DFT results

With r2SCAN+rVV10, we obtain for an inhibitor layer of hexafluoroacetylacetone (enol) (bound by Hhfac + OH* → C5HO2F6* + H2O) on non-crystalline HfO₂ with 6.7 surface OH groups per square nanometer (1.19 nm² periodic slab, molecular surface concentration 0.8 nm⁻²) (remark: one patch of a glass that a learned potential made) an average length of the O–Hf bonds anchoring the molecules to the surface of 2.26 Å, a mean net Bader charge of the largest adsorbed fragment per molecule of -0.82 e and a μ_cell(inhibited) − μ_cell(uninhibited), positive for the positive end outward of -0.09 e Å.